First-principles data

According to DFT-PBEsol, Ta3CdCaTl3O14 in C2/c has a total magnetic moment per atom of 0.00 μB/atom.
According to DFT-HSE06, WNiSrBaO6 in F-43m has a calculated lowest direct bandgap of 4.67 eV, a density ρ of 7.37 g cm⁻³ and a formation energy with respect to competing phases of 9 meV atom⁻¹.
According to DFT-HSE06, YBa2RbTe4 in Cmmm has a calculated band gap E_g of 2.15 eV.
According to r²SCAN+rVV10, the (110) surface of Tl3ScIn2Se6 in I4/mcm has a surface energy γ of 0.29 J m⁻².
At the DFT-r2SCAN level, the (11-20) surface of Sr11Ta3O18 in P-3 (remark: on (11−20), C next to Sr, H to O) shows a CH4 dissociated-state energy with the fragments next to each other (r2SCAN meta-GGA) of 0.47 eV.
According to HSE06+D3, W2Mo7Se5S61 in P1 has a total magnetic moment per atom of 0.00 μB/atom.
At the DFT-r2SCAN level, Ta2MgN4 in Fd-3m shows a shear modulus G of 118 GPa and a Young's modulus E of 300 GPa.
According to DFT-HSE06, K3NbTeS3 in Pnma has a calculated lowest direct bandgap of 2.90 eV.
At the derived from a search for surface states (r²SCAN) level, GaAgSi3H2Br2Cl in P-1 shows a bulk bandgap retention at the surface with a semilocal functional of 100 %.
At the DFT-r2SCAN level, Li2Ba6NF11 in P-3m1 shows a density ρ of 4.60 g cm⁻³, a formation energy with respect to competing phases of 123 meV atom⁻¹ and an E_coh per atom of 4.91 eV per atom.
According to DFT-HSE06, CsIrS2O8 in P-3 has a calculated band gap E_g of 4.38 eV.
At the DFT-r2SCAN level, the (10-11) surface of LaPdIn in P-62m shows a surface energy γ of 1.10 J m⁻².
According to DFT-r2SCAN, Pt3Pd4Ni in I4/mmm has a V/N of 14.7 A^3/atom.
At the DFT-r2SCAN level, Mo2Mn3NiN6 in R3m shows a V/N of 9.6 A^3/atom.
At the DFT-r2SCAN level, the (11-1) surface plane of Dy5MoB6O18 in P-1 (on: cation) shows a H2O adsorption energy (ΔE_ads) at a cationic metal or metalloid center of -1.38 eV, a NH3 adsorption energy (ΔE_ads) at a cationic metal or metalloid center of -1.59 eV and a relative energy of adsorption ΔE_ad(H2O) − ΔE_ad(NH3) at a surface metal or metalloid ion of 0.21 eV.
According to DFT-r2SCAN, UZrN2 in R-3m has a V/N of 13.3 A^3/atom.
According to DFT-HSE06, ZnCuLiSiS4 in P-42_1m has a V/N of 19.6 A^3/atom.
At the DFT-r2SCAN level, Co2IrP3I5F9 in C2 shows a density ρ of 3.83 g cm⁻³, a formation energy with respect to competing phases of 17 meV atom⁻¹ and an E_coh per atom of 3.72 eV per atom.
According to DFT-r2SCAN, ZnSe in P-3m1 has a Wulff shape flatness of 1 and an elongation of the Wulff shape of 2.74.
According to DFT-r2SCAN, KZr8Ga2Si4As2 in Cmmm has a ΔH_f of -0.96 eV per atom.
At the DFT-r2SCAN level, the (010) surface plane of TaLaBa2O6 in P2_1/c shows an adsorption energy of intact H2 (r²SCAN) of -0.13 eV.
At the r²SCAN+rVV10 level, Pb5Na2Cl12 in C2/m shows a shear modulus G of 10 GPa and a Young's modulus E of 27 GPa.
According to r²SCAN+rVV10, Al7RuWSi15O42(O2)3 in P1 has a V/N of 12.0 A^3/atom.
At the r²SCAN+rVV10 level, the (010) surface plane of AlHg2Mg2LiS6 in P1 shows a surface energy γ of 0.54 J m⁻².